Simulation summary

## Zr4W3Re5 (R-3m)
r²SCAN results
crystal density: 14.36 g/cm3
ΔE vs. competing phases: 27 meV per atom
cohesion energy: 7.33 eV atom⁻¹
density of states at the Fermi energy: 0.80 per eV per atom

## Nd7ThRu8O24 (Pm)
r²SCAN results
crystal density: 8.26 g/cm3
ΔE vs. competing phases: 76 meV per atom
density of states at the Fermi energy: 0.34 per eV per atom

## BN2S2OF7 (P2_1/m)
r2SCAN+rVV10 results
crystal density: 2.52 g/cm3
ΔE vs. competing phases: 255 meV per atom
cohesion energy: 3.94 eV atom⁻¹

## PbNb2Mo4S12 (Pnnm)
r2SCAN+rVV10 results
crystal density: 4.79 g/cm3
ΔE vs. competing phases: 15 meV per atom
cohesion energy: 5.13 eV atom⁻¹

## TiPtSi (F-43m)
r2SCAN+rVV10 results
crystal density: 8.97 g/cm3
ΔE vs. competing phases: 35 meV per atom
cohesion energy: 6.32 eV atom⁻¹

## NaGaSe2 (Pna2_1)
r2SCAN+rVV10 results
crystal density: 4.17 g/cm3
ΔE vs. competing phases: 18 meV per atom
cohesion energy: 3.38 eV atom⁻¹

## MnIr2Al4 (Immm)
r²SCAN results
crystal density: 9.30 g/cm3
ΔE vs. competing phases: 141 meV per atom
cohesion energy: 5.26 eV atom⁻¹
density of states at the Fermi energy: 0.31 per eV per atom

## Mg2ZrTiN4 (P2/m)
r2SCAN+rVV10 results
crystal density: 4.78 g/cm3
ΔE vs. competing phases: 39 meV per atom
cohesion energy: 5.83 eV atom⁻¹

## Pt4CuAl (Cm)
LDA results
crystal density: 17.38 g/cm3
ΔE vs. competing phases: 49 meV per atom
density of states at the Fermi energy: 0.61 per eV per atom

## La32NTe23 (I-4)
r2SCAN+rVV10 results
crystal density: 7.05 g/cm3
ΔE vs. competing phases: 65 meV per atom
cohesion energy: 5.04 eV atom⁻¹
density of states at the Fermi energy: 0.39 per eV per atom

## half-Heusler HfPtGe
r²SCAN results
crystal density: 12.87 g/cm3
ΔE vs. competing phases: -245 meV per atom
cohesion energy: 6.41 eV atom⁻¹

## FeVO3 (R-3)
r2SCAN+U results
crystal density: 5.07 g/cm3
ΔE vs. competing phases: -1 meV per atom

## HfRu2Ta3O12 (Cmm2)
r²SCAN results
crystal density: 8.85 g/cm3
ΔE vs. competing phases: 82 meV per atom
cohesion energy: 6.88 eV atom⁻¹
density of states at the Fermi energy: 0.15 per eV per atom

## TiRu2O6 (Cmmm)
r²SCAN results
crystal density: 6.07 g/cm3
cohesion energy: 5.69 eV atom⁻¹
density of states at the Fermi energy: 0.305 per eV per atom

## Pd7PtIn2Al2 (Pmm2)
r2SCAN+rVV10 results
crystal density: 11.14 g/cm3
ΔE vs. competing phases: 17 meV per atom
cohesion energy: 4.87 eV atom⁻¹
density of states at the Fermi energy: 0.27 per eV per atom

## ZnAl (R-3m)
r²SCAN results
crystal density: 5.04 g/cm3
cohesion energy: 2.51 eV atom⁻¹
density of states at the Fermi energy: 0.286 per eV per atom

## Yb2ScTaO6 (P-1)
r²SCAN results
crystal density: 8.38 g/cm3
ΔE vs. competing phases: 60 meV per atom
cohesion energy: 6.74 eV atom⁻¹

## epsilon1-Cu3Ge (Pmmn)
revTPSS results
crystal density: 9.02 g/cm3
density of states at the Fermi energy: 0.27 per eV per atom

## K6Pt2Au(HSO3)(SO3)3Cl4 (P1)
r²SCAN results
crystal density: 3.76 g/cm3
ΔE vs. competing phases: 105 meV per atom
cohesion energy: 3.95 eV atom⁻¹

## Hf3MoN4 (Pm-3m)
r²SCAN results
crystal density: 12.59 g/cm3
ΔE vs. competing phases: 156 meV per atom
cohesion energy: 6.97 eV atom⁻¹
density of states at the Fermi energy: 0.29 per eV per atom

## tetragonal Mn2Sb (P4/nmm)
r²SCAN results
crystal density: 6.80 g/cm3
ΔE vs. competing phases: -2 meV per atom
cohesion energy: 3.17 eV atom⁻¹
density of states at the Fermi energy: 0.53 per eV per atom
measured: density 7 g/cm³

## ordered Sn0.75Ge0.25O2 (Immm)
r²SCAN results
crystal density: 6.75 g/cm3
ΔE vs. competing phases: 34 meV per atom
cohesion energy: 4.81 eV atom⁻¹

## Ba4Nd2Cu5TaO14 (P4/mmm)
r²SCAN results
crystal density: 7.01 g/cm3
ΔE vs. competing phases: -5 meV per atom
density of states at the Fermi energy: 0.11 per eV per atom

## YScCu5Be2Al3 (C2)
r²SCAN results
crystal density: 5.33 g/cm3
ΔE vs. competing phases: 32 meV per atom
cohesion energy: 4.19 eV atom⁻¹
density of states at the Fermi energy: 0.37 per eV per atom